DFT results

At the hybrid DFT (HSE06) level, orthorhombic Pca2_1 Hf$_{0.5}$Zr$_{0.5}$O$_2$ doped with Ge on 3.12% of the cation sites, with uncompensated vacancies on 1.56% of the O sites (stress-free, one quasi-random Zr16Hf15GeO63 cell, single domain, axis 1 the long one and 3 along the polarization as counted from fluorite) (remark: not checked against measurements) shows an elastic stiffness C$_{11}$ of 347 GPa, an elastic stiffness C$_{22}$ of 384 GPa, an elastic stiffness C$_{33}$ of 376 GPa, an elastic stiffness C$_{23}$ of 120 GPa, an elastic stiffness C$_{13}$ of 94 GPa and an elastic stiffness C$_{12}$ of 128 GPa.
At the DFT (r2SCAN) level, polar orthorhombic (Pca21) ZrO2 with N on 3.12% of the anion sites and F on 3.12% of the anion sites (stress-free, Zr32O60N2F2 cell, single domain, axis 1 the long one and 3 along the polarization as counted from fluorite) (remark: not checked against measurements) shows an elastic stiffness C$_{11}$ of 358 GPa, an elastic stiffness C$_{22}$ of 386 GPa, an elastic stiffness C$_{33}$ of 387 GPa, an elastic stiffness C$_{23}$ of 130 GPa, an elastic stiffness C$_{13}$ of 104 GPa and an elastic stiffness C$_{12}$ of 137 GPa.
According to r2SCAN+rVV10, polar orthorhombic (Pca21) Hf0.5Zr0.5O2 with La on 12.5% of the cation sites and W on 6.25% of the cation sites (stress-free, one quasi-random Hf13Zr13La4W2O64 cell, single domain, axis 1 the long one and 3 along the polarization as counted from fluorite) (remark: not checked against measurements) has an elastic stiffness C$_{11}$ of 276 GPa, an elastic stiffness C$_{22}$ of 336 GPa, an elastic stiffness C$_{33}$ of 335 GPa, an elastic stiffness C$_{23}$ of 129 GPa, an elastic stiffness C$_{13}$ of 92 GPa and an elastic stiffness C$_{12}$ of 119 GPa.
At the DFT-PBEsol level, w-AlN:Gd with Gd at 8.33% of cation sites ((0001) film at -3% biaxial strain, one quasi-random Al44Gd4N48 cell, single domain) (remark: not checked against measurements) shows an elastic stiffness C$_{11}$ of 368 GPa, an elastic stiffness C$_{12}$ of 169 GPa, an elastic stiffness C$_{13}$ of 122 GPa, an elastic stiffness C$_{33}$ of 376 GPa and an elastic stiffness C$_{44}$ of 81 GPa.
At the DFT-PBEsol level, V,N-codoped polar orthorhombic HfO$_2$ (Pca2₁) with V on 3.12% of cation sites and N on 1.56% of anion sites (stress-free, one quasi-random Hf31VO63N cell, single domain, axis 1 the long one and 3 along the polarization as counted from fluorite) (remark: not checked against measurements) shows an elastic stiffness C$_{11}$ of 334 GPa, an elastic stiffness C$_{22}$ of 376 GPa, an elastic stiffness C$_{33}$ of 375 GPa, an elastic stiffness C$_{23}$ of 116 GPa, an elastic stiffness C$_{13}$ of 92 GPa and an elastic stiffness C$_{12}$ of 120 GPa.
According to DFT-PBEsol, w-AlN:B with B at 16.7% of cation sites ((0001) film at +3% biaxial strain, one quasi-random Al40B8N48 cell, single domain) (remark: not checked against measurements) has an elastic stiffness C$_{11}$ of 309 GPa, an elastic stiffness C$_{12}$ of 81 GPa, an elastic stiffness C$_{13}$ of 108 GPa, an elastic stiffness C$_{33}$ of 297 GPa and an elastic stiffness C$_{44}$ of 127 GPa.
At the DFT (r2SCAN) level, polar orthorhombic (Pca21) ZrO$_2$ with Ba on 3.12% of the cation sites and compensating vacancies on 1.56% of the O sites ((001) film at -2% biaxial strain, one quasi-random Zr31BaO63 cell, single domain, axis 1 the long one and 3 along the polarization as counted from fluorite) (remark: not checked against measurements) shows an elastic stiffness C$_{11}$ of 408 GPa, an elastic stiffness C$_{22}$ of 354 GPa, an elastic stiffness C$_{33}$ of 378 GPa, an elastic stiffness C$_{23}$ of 133 GPa, an elastic stiffness C$_{13}$ of 124 GPa and an elastic stiffness C$_{12}$ of 173 GPa.
According to DFT (LDA), wurtzite GaN with Sc on 33.3% of the cation sites ((0001) film at +1% biaxial strain, one quasi-random Ga32Sc16N48 cell, single domain) (remark: not checked against measurements) has an elastic stiffness C$_{11}$ of 281 GPa, an elastic stiffness C$_{12}$ of 141 GPa, an elastic stiffness C$_{13}$ of 126 GPa, an elastic stiffness C$_{33}$ of 207 GPa and an elastic stiffness C$_{44}$ of 81 GPa.
According to DFT (LDA), polar orthorhombic (Pca21) ZrO$_2$ with Cd on 6.25% of the cation sites and compensating vacancies on 3.12% of the O sites (stress-free, one quasi-random Zr30Cd2O62 cell, single domain, axis 1 the long one and 3 along the polarization as counted from fluorite) (remark: not checked against measurements) has an elastic stiffness C$_{11}$ of 361 GPa, an elastic stiffness C$_{22}$ of 357 GPa, an elastic stiffness C$_{33}$ of 358 GPa, an elastic stiffness C$_{23}$ of 131 GPa, an elastic stiffness C$_{13}$ of 130 GPa and an elastic stiffness C$_{12}$ of 157 GPa.
At the DFT-PBEsol level, Zn-Hf co-doped wurtzite AlN with 16.7% Zn and 16.7% Hf on the cation sites (stress-free, one quasi-random Al32Zn8Hf8N48 cell, single domain) (remark: not checked against measurements) shows an elastic stiffness C$_{11}$ of 301 GPa, an elastic stiffness C$_{12}$ of 139 GPa, an elastic stiffness C$_{13}$ of 122 GPa, an elastic stiffness C$_{33}$ of 243 GPa and an elastic stiffness C$_{44}$ of 87 GPa.
At the r2SCAN+rVV10 level, w-AlN:Sc with Sc at 27.1% of cation sites ((0001) film at -1% biaxial strain, one quasi-random Al35Sc13N48 cell, single domain) (remark: not checked against measurements) shows an elastic stiffness C$_{11}$ of 338 GPa, an elastic stiffness C$_{12}$ of 157 GPa, an elastic stiffness C$_{13}$ of 133 GPa, an elastic stiffness C$_{33}$ of 269 GPa and an elastic stiffness C$_{44}$ of 97 GPa.
At the r2SCAN+rVV10 level, polar orthorhombic (Pca21) HfO$_2$ with Tm on 12.5% of the cation sites and compensating vacancies on 3.12% of the O sites (stress-free, one quasi-random Hf28Tm4O62 cell, single domain, axis 1 the long one and 3 along the polarization as counted from fluorite) (remark: not checked against measurements) shows an elastic stiffness C$_{11}$ of 354 GPa, an elastic stiffness C$_{22}$ of 391 GPa, an elastic stiffness C$_{33}$ of 395 GPa, an elastic stiffness C$_{23}$ of 135 GPa, an elastic stiffness C$_{13}$ of 118 GPa and an elastic stiffness C$_{12}$ of 152 GPa.
According to DFT (LDA), polar orthorhombic (Pca21) HfO$_2$ with Fe on 6.25% of the cation sites and compensating vacancies on 1.56% of the O sites (stress-free, one quasi-random Hf30Fe2O63 cell, single domain, axis 1 the long one and 3 along the polarization as counted from fluorite) (remark: not checked against measurements) has an elastic stiffness C$_{11}$ of 381 GPa, an elastic stiffness C$_{22}$ of 391 GPa, an elastic stiffness C$_{33}$ of 389 GPa, an elastic stiffness C$_{23}$ of 131 GPa, an elastic stiffness C$_{13}$ of 117 GPa and an elastic stiffness C$_{12}$ of 149 GPa.
According to r2SCAN+rVV10, wurtzite AlN:Si with 6.25% cation-site substitution and 2.08% of cation sites vacant for charge compensation ((0001) film at -1% biaxial strain, one quasi-random Al44Si3N48 cell, single domain) (remark: not checked against measurements) has an elastic stiffness C$_{11}$ of 416 GPa, an elastic stiffness C$_{12}$ of 151 GPa, an elastic stiffness C$_{13}$ of 105 GPa, an elastic stiffness C$_{33}$ of 402 GPa and an elastic stiffness C$_{44}$ of 115 GPa.
At the DFT-PBEsol level, w-AlN:Gd with Gd at 16.7% of cation sites ((0001) film at -1% biaxial strain, one quasi-random Al40Gd8N48 cell, single domain) (remark: not checked against measurements) shows an elastic stiffness C$_{11}$ of 303 GPa, an elastic stiffness C$_{12}$ of 142 GPa, an elastic stiffness C$_{13}$ of 117 GPa, an elastic stiffness C$_{33}$ of 294 GPa and an elastic stiffness C$_{44}$ of 80 GPa.
According to r2SCAN+rVV10, wurtzite ZnO with Ti on 4.17% of the cation sites and compensating vacancies on 4.17% of the cation sites (stress-free, one quasi-random Zn44Ti2O48 cell, single domain) (remark: not checked against measurements) has an elastic stiffness C$_{11}$ of 181 GPa, an elastic stiffness C$_{12}$ of 111 GPa, an elastic stiffness C$_{13}$ of 98 GPa, an elastic stiffness C$_{33}$ of 181 GPa and an elastic stiffness C$_{44}$ of 34 GPa.
At the DFT-PBEsol level, wurtzite Al0.83Sc0.17N with In on 16.7% of the cation sites (stress-free, one quasi-random Al32Sc8In8N48 cell, single domain) (remark: not checked against measurements) shows an elastic stiffness C$_{11}$ of 296 GPa, an elastic stiffness C$_{12}$ of 134 GPa, an elastic stiffness C$_{13}$ of 117 GPa, an elastic stiffness C$_{33}$ of 262 GPa and an elastic stiffness C$_{44}$ of 84 GPa.
At the DFT-PBEsol level, polar orthorhombic (Pca21) ZrO2 with Mg on 3.12% of the cation sites and compensating vacancies on 1.56% of the O sites ((111) film at -3% biaxial strain, one quasi-random Zr31MgO63 cell, single domain, axis 1 the long one and 3 along the polarization as counted from fluorite) (remark: not checked against measurements) shows an elastic stiffness C$_{11}$ of 406 GPa, an elastic stiffness C$_{22}$ of 382 GPa, an elastic stiffness C$_{33}$ of 356 GPa, an elastic stiffness C$_{23}$ of 131 GPa, an elastic stiffness C$_{13}$ of 139 GPa and an elastic stiffness C$_{12}$ of 178 GPa.
At the DFT (LDA) level, wurtzite GaN:Ti with 18.8% cation-site substitution and 6.25% of cation sites vacant for charge compensation (stress-free, one quasi-random Ga36Ti9N48 cell, single domain) (remark: not checked against measurements) shows an elastic stiffness C$_{11}$ of 293 GPa, an elastic stiffness C$_{12}$ of 131 GPa, an elastic stiffness C$_{13}$ of 102 GPa, an elastic stiffness C$_{33}$ of 296 GPa and an elastic stiffness C$_{44}$ of 77 GPa.
According to DFT (LDA), polar orthorhombic (Pca21) Hf0.5Zr0.5O2 with Sc on 6.25% of the cation sites and compensating vacancies on 1.56% of the O sites ((111) film at -1% biaxial strain, one quasi-random Hf15Zr15Sc2O63 cell, single domain, axis 1 the long one and 3 along the polarization as counted from fluorite) (remark: not checked against measurements) has an elastic stiffness C$_{11}$ of 419 GPa, an elastic stiffness C$_{22}$ of 404 GPa, an elastic stiffness C$_{33}$ of 395 GPa, an elastic stiffness C$_{23}$ of 143 GPa, an elastic stiffness C$_{13}$ of 143 GPa and an elastic stiffness C$_{12}$ of 181 GPa.
At the DFT (r2SCAN) level, w-GaN:Yb with Yb at 4.17% of cation sites (stress-free, one quasi-random Ga46Yb2N48 cell, single domain) (remark: not checked against measurements) shows an elastic stiffness C$_{11}$ of 343 GPa, an elastic stiffness C$_{12}$ of 131 GPa, an elastic stiffness C$_{13}$ of 101 GPa, an elastic stiffness C$_{33}$ of 368 GPa and an elastic stiffness C$_{44}$ of 92 GPa.
According to DFT-PBEsol, w-AlN:Gd with Gd at 33.3% of cation sites ((0001) film at +3% biaxial strain, one quasi-random Al32Gd16N48 cell, single domain) (remark: not checked against measurements) has an elastic stiffness C$_{11}$ of 213 GPa, an elastic stiffness C$_{12}$ of 105 GPa, an elastic stiffness C$_{13}$ of 108 GPa, an elastic stiffness C$_{33}$ of 193 GPa and an elastic stiffness C$_{44}$ of 81 GPa.
According to DFT (r2SCAN), Li-Nb co-doped wurtzite GaN with 4.17% Li and 4.17% Nb on the cation sites (stress-free, one quasi-random Ga44Li2Nb2N48 cell, single domain) (remark: not checked against measurements) has an elastic stiffness C$_{11}$ of 331 GPa, an elastic stiffness C$_{12}$ of 127 GPa, an elastic stiffness C$_{13}$ of 94 GPa, an elastic stiffness C$_{33}$ of 355 GPa and an elastic stiffness C$_{44}$ of 89 GPa.
At the DFT-PBEsol level, w-GaN:Gd with Gd at 33.3% of cation sites ((0001) film at +1% biaxial strain, one quasi-random Ga32Gd16N48 cell, single domain) (remark: not checked against measurements) shows an elastic stiffness C$_{11}$ of 212 GPa, an elastic stiffness C$_{12}$ of 113 GPa, an elastic stiffness C$_{13}$ of 107 GPa, an elastic stiffness C$_{33}$ of 202 GPa and an elastic stiffness C$_{44}$ of 60 GPa.
According to hybrid DFT (HSE06), orthorhombic Pca2_1 Hf$_{0.5}$Zr$_{0.5}$O$_2$ with Gd and Sc on 3.12% and 3.12% of the cation sites and compensating V_O on 1.56% of the O sites (stress-free, one quasi-random Hf15Zr15GdScO63 cell, single domain, axis 1 the long one and 3 along the polarization as counted from fluorite) (remark: not checked against measurements) has an elastic stiffness C$_{11}$ of 353 GPa, an elastic stiffness C$_{22}$ of 398 GPa, an elastic stiffness C$_{33}$ of 398 GPa, an elastic stiffness C$_{23}$ of 129 GPa, an elastic stiffness C$_{13}$ of 106 GPa and an elastic stiffness C$_{12}$ of 138 GPa.
According to hybrid DFT (HSE06), w-Al$_{0.67}$Sc$_{0.33}$N:Lu with Lu at 2.08% of cation sites (stress-free, one quasi-random Al31Sc16LuN48 cell, single domain) (remark: not checked against measurements) has an elastic stiffness C$_{11}$ of 310 GPa, an elastic stiffness C$_{12}$ of 148 GPa, an elastic stiffness C$_{13}$ of 134 GPa, an elastic stiffness C$_{33}$ of 202 GPa and an elastic stiffness C$_{44}$ of 104 GPa.
At the DFT-PBEsol level, w-Ga$_{0.75}$Sc$_{0.25}$N:B with B at 8.33% of cation sites (stress-free, one quasi-random Ga32Sc12B4N48 cell, single domain) (remark: not checked against measurements) shows an elastic stiffness C$_{11}$ of 260 GPa, an elastic stiffness C$_{12}$ of 125 GPa, an elastic stiffness C$_{13}$ of 109 GPa, an elastic stiffness C$_{33}$ of 254 GPa and an elastic stiffness C$_{44}$ of 74 GPa.
According to DFT-PBEsol, polar orthorhombic ZrO$_2$ (space group Pca2_1) with 6.25% of the cations replaced by La and 6.25% by Nb ((001) film at -2% biaxial strain, one quasi-random Zr28La2Nb2O64 cell, single domain, axis 1 the long one and 3 along the polarization as counted from fluorite) (remark: not checked against measurements) has an elastic stiffness C$_{11}$ of 398 GPa, an elastic stiffness C$_{22}$ of 374 GPa, an elastic stiffness C$_{33}$ of 378 GPa, an elastic stiffness C$_{23}$ of 148 GPa, an elastic stiffness C$_{13}$ of 138 GPa and an elastic stiffness C$_{12}$ of 183 GPa.
According to DFT-PBEsol, Pca2₁ Hf$_{0.5}$Zr$_{0.5}$O$_2$ ((111) film at -1% biaxial strain, one quasi-random Hf16Zr16O64 cell, single domain, axis 1 the long one and 3 along the polarization as counted from fluorite) (remark: not checked against measurements) has an elastic stiffness C$_{11}$ of 406 GPa, an elastic stiffness C$_{22}$ of 396 GPa, an elastic stiffness C$_{33}$ of 379 GPa, an elastic stiffness C$_{23}$ of 134 GPa, an elastic stiffness C$_{13}$ of 128 GPa and an elastic stiffness C$_{12}$ of 166 GPa.
According to r2SCAN+rVV10, polar orthorhombic (Pca21) ZrO2 with Ga on 6.25% of the cation sites and compensating vacancies on 1.56% of the O sites ((001) film at +1% biaxial strain, one quasi-random Zr30Ga2O63 cell, single domain, axis 1 the long one and 3 along the polarization as counted from fluorite) (remark: not checked against measurements) has an elastic stiffness C$_{11}$ of 280 GPa, an elastic stiffness C$_{22}$ of 366 GPa, an elastic stiffness C$_{33}$ of 372 GPa, an elastic stiffness C$_{23}$ of 123 GPa, an elastic stiffness C$_{13}$ of 90 GPa and an elastic stiffness C$_{12}$ of 99 GPa.
At the DFT (r2SCAN) level, orthorhombic Pca2_1 HfO$_2$ with Y and Si on 12.5% and 6.25% of the cation sites and compensating V_O on 3.12% of the O sites (stress-free, one quasi-random Hf26Y4Si2O62 cell, single domain, axis 1 the long one and 3 along the polarization as counted from fluorite) (remark: not checked against measurements; the polar phase is strongly distorted) shows an elastic stiffness C$_{11}$ of 202 GPa, an elastic stiffness C$_{22}$ of 331 GPa, an elastic stiffness C$_{33}$ of 306 GPa, an elastic stiffness C$_{23}$ of 86 GPa, an elastic stiffness C$_{13}$ of 51 GPa and an elastic stiffness C$_{12}$ of 69 GPa.
At the DFT-PBEsol level, hexagonal wurtzite AlN having Ca on 12.5% of its cation sites and compensating vacancies on 4.17% of its N sites (stress-free, one quasi-random Al42Ca6N46 cell, single domain) (remark: not checked against measurements) shows an elastic stiffness C$_{11}$ of 275 GPa, an elastic stiffness C$_{12}$ of 116 GPa, an elastic stiffness C$_{13}$ of 101 GPa, an elastic stiffness C$_{33}$ of 256 GPa and an elastic stiffness C$_{44}$ of 89 GPa.